Calculated properties

Formula  System  Method  DOS near E<sub>F</sub> (about ±0.2 eV) [states/eV per atom]
orthorhombic Ti<sub>3</sub>Sn  at 4 GPa  PBEsol  0.913